DFT results

crystal, case, functional, remark, computed doped-minus-undoped band gap difference using the host-like band edges [eV]
"4H-SiC:Te (P63mc, 1.56% of Si sites, [Te] = 7.6×10²⁰ cm⁻³)", "neutral dopant in a periodic supercell, hexagonal site with 4 C neighbors, undoped r2SCAN lattice parameters, 3m site symmetry, without SOC", DFT (r2SCAN), "not checked against measurements; another form is close in energy, and other methods may prefer it; other states lie between the host-like edges", 0.010